Calculated properties

Mn7SnN2 (P4/mmm) was studied in r2SCAN (remark: metallic, and in good metals electrons carry most of the heat), where its bulk over shear modulus equals 1.56, its longitudinal sound speed equals 5.33 km/s, its transverse sound speed equals 3.13 km/s, its mean sound speed equals 3.47 km/s, its Debye temperature equals 438 K and its minimum lattice thermal conductivity equals 1.2 W/(m K).
TbPtSn (P$\bar{6}$2m) was studied in r2SCAN (remark: metallic, and in good metals electrons carry most of the heat), where its bulk over shear modulus equals 2.02, its longitudinal sound speed equals 4.06 km/s, its transverse sound speed equals 2.22 km/s, its mean sound speed equals 2.47 km/s, its Debye temperature equals 264 K and its minimum lattice thermal conductivity equals 0.61 W/(m K).